{"formula": "monoclinic Nb2TaMo6", "sg": "C2/m, no. 12", "case": "-1.5% uniaxial strain along [100]", "xc": "MS2", "calculated energy gap [eV]": 0.00}
{"formula": "monoclinic Cd3Zn3S2Se4", "sg": "Pm, no. 6", "xc": "DD-r2SCANH", "calculated energy gap [eV]": 1.96}
{"formula": "monoclinic C6H18SSi2", "sg": "C2/c, no. 15", "case": "at 6 GPa", "xc": "rVV10", "calculated direct gap Eg,dir [eV]": 4.714}
{"formula": "monoclinic In2ZnSiO4", "sg": "C2/m, no. 12", "xc": "DFT-PBEsol", "DOS within ~0.2 eV of EF [states/eV per atom]": 0.033}
{"formula": "tetragonal Na3CrO8", "sg": "I-42m, no. 121", "xc": "RS-DDH", "calculated energy gap [eV]": 5.11}
{"formula": "trigonal Pt9LiAg2", "sg": "P-3m1, no. 164", "case": "+1.6% biaxial strain in the (0001) plane", "xc": "DFT-PBEsol", "DOS within ~0.4 eV of EF [states/eV per atom]": 0.812, "energy relative to the unstrained structure [meV atom⁻¹]": 8.067, "average in-plane stress (tensile positive) [GPa]": 5.429}
{"formula": "rhombohedral TiTa2GeC4", "sg": "R3m, no. 160", "xc": "DFT-r2SCAN", "theoretical density [g/cm^3]": 10.17, "average nearest-neighbor distance [angstrom]": 2.175, "cell length a [angstrom]": 3.120, "cell parameter along the c axis [angstrom]": 30.82, "mean bond length between the Ge site and its 6 nearest neighbours [angstrom]": 2.214}
{"formula": "monoclinic IrSbSe", "sg": "P21/c, no. 14", "xc": "DFT-r2SCAN", "theoretical density [g/cm^3]": 10.41, "average nearest-neighbor distance [angstrom]": 2.551, "cell length a [angstrom]": 6.443, "cell length b [angstrom]": 6.228, "cell parameter along the c axis [angstrom]": 6.440, "β angle of the conventional unit cell [degrees]": 104.1, "measured": "IrSbSe (pyrite type, P213): density = 11.04 g/cm³ (298 K, ordered, X-ray density)"}